compound & symmetry & functional & electron band mass [mₑ] \\
\hline
Li2SnGeS4 & Cm & r²SCAN & 0.50 \\